DFT results

Formula, Symmetry, System, Method, Electronic DOS in a window of about ±0.4 eV centered on the Fermi energy [states/eV per atom], Electron spin polarization in an energy window around EF [%], Largest single-site spin moment (m_max) [μB]
Au6Mn5, Immm, at 16 GPa, DFT-PBEsol, 0.578, 5.09, 3.538